compound; theory; remark; TS Ru···C distance (bond cleavage) [Å]; abs(ν_imag) at the TS, rigid slab [cm-1]; net Bader charge of the adsorbate at the transition state [e]; E_ZPE(TS) − E_ZPE(IS) [eV]
dissociation of Ru(CH₂C(CH)CH₂)(CO)₃* into Ru(CO)₃* and CH₂C(CH)CH₂* on Al/Ru-terminated RuAl(110); rev-vdW-DF2; the barrier may be far too high, as the path may not begin at the reactant's lowest pose; 2.62; 49; -3.21; -0.05